{"compound": "amorphous InGaZnO₄ cooled from the melt at 3 K/ps", "system": "O atom (bonded to 2 In and 2 Zn; 3.80 Å from the defect) at an O vacancy holding two H (charge +2; as one H on metal and a hydroxyl; the missing O was bonded to 2 In, 1 Ga and 1 Zn; nearest metals Ga at 1.9 Å, Zn at 2.1 Å, In at 2.3 Å, In at 2.5 Å and Zn at 3.3 Å)", "method": "HSE06 on r²SCAN geometries", "remark": "such values missed their lab check; a learned potential made the glass", "quadrupole coupling C_Q of ¹⁷O [MHz]": -3.23}